Compound	Case	Method	Remark	Franck–Condon (vertical) charge transition level, +2 → +1, above the Al0.25Ga0.75N valence band edge [eV]	Franck-Condon shift in the final state of the +2 → +1 charge transition [eV]	Franck–Condon (vertical) charge transition level, +1 → +2, above the Al0.25Ga0.75N valence band edge [eV]	Franck-Condon shift in the final state of the +1 → +2 charge transition [eV]	ΔQ (+2/+1) [amu^½ Å]
an N vacancy near the interface of Al2O3 on Al0.25Ga0.75N(0001)	6.1 Å into the Al0.25Ga0.75N from interface 2, the N face, (000-1), of Al0.25Ga0.75N against Al2O3, at a site bonded to 1 Al + 3 Ga	DFT-HSE06	one site in one model; a metastable level; this method missed its lab check	1.63	1.03	-0.34	0.93	3.4